Calculated properties

Within r²SCAN, Ba3In2O5F2 in I4/mmm is found to have an electrons per atom (filled shells, O 2p) of 5.2, a band centre from the valence band top (filled shells, O 2p) of -1.74 eV, an electrons per atom (filled shells, F 2p) of 5.8 and a band centre from the valence band top (filled shells, F 2p) of -4.21 eV.
Within r²SCAN, UBN in Cmcm is found to have a bulk modulus of 191 GPa.
Within r²SCAN, Ca5Ir2Bi in I4/mcm is found to have a states at the Fermi level per eV per atom of its element (Ca 3d) of 0.24, a states at the Fermi level per eV per atom of its element (Ir 5d) of 0.22, a states at the Fermi level per eV per atom of its element (Bi 6s) of 0.033 and a states at the Fermi level per eV per atom of its element (Bi 6p) of 0.19.
Within r²SCAN+U, Mn13Fe3O32 in C2/m is found to have a mean Bader charge (Mn) of 1.99 e, a mean Bader charge (Fe) of 1.82 e and a mean Bader charge (O) of -0.98 e.
TaCo4Ga3 in I4/mmm was studied in r²SCAN, where its nearest neighbours (Co–Ga) equals 2.50 Å and its nearest neighbours (Ta–Co) equals 2.54 Å.
Within r²SCAN, MgHfZnSn in Pmmm is found to have a permittivity at 633 nm (ε1) of 5.9 and a permittivity at 633 nm (ε2) of 21.
CaAl2Si2O8 in P-1 was studied in r²SCAN, where its distance to the next valence band equals 0.01 eV.
Within r²SCAN, ZrNi15Ge4 in P4/mmm is found to have a permittivity at 633 nm (ε1) of -13 and a permittivity at 633 nm (ε2) of 27.
Within r²SCAN, BaV8O21 in P-1 is found to have a mean Bader charge (Ba) of 1.75 e, a mean Bader charge (V) of 2.31 e and a mean Bader charge (O) of -0.96 e.
PdAuGe2 in P-3m1 was studied in r²SCAN, where its mean Bader basin volume (Pd) equals 17.7 Å³, its mean Bader basin volume (Au) equals 21.4 Å³ and its mean Bader basin volume (Ge) equals 16.5 Å³.
Within r²SCAN, LaGaAl in P-6m2 is found to have a nearest neighbours (Ga–Al) of 2.52 Å and a nearest neighbours (La–Ga) of 3.38 Å.
C12H10N4O3 in P-1 was studied in r²SCAN+rVV10, where its nearest neighbours (H–N) equals 1.03 Å, its nearest neighbours (C–H) equals 1.08 Å, its nearest neighbours (O–N) equals 1.23 Å, its nearest neighbours (C–O) equals 1.24 Å and its nearest neighbours (C–N) equals 1.33 Å.